Simulation summary

Calculations on tetragonal CdZnGe2N4 (No. 82) with r2SCAN yield a density of 6.42 g/cm^3 and an energy above the convex hull of competing phases of 35 meV/atom. Calculations on orthorhombic TaO(AsO4) (No. 36) with r2SCAN yield an incompressibility of 62 GPa. Calculations on the (100) surface of monoclinic InGa4As5 (No. 4) with r2SCAN+rVV10 yield a specific surface energy of 0.7 J/m^2. With HSE06, we obtain for rhombohedral CrCo7As24 (No. 148) a calculated bandgap of 0.1 eV.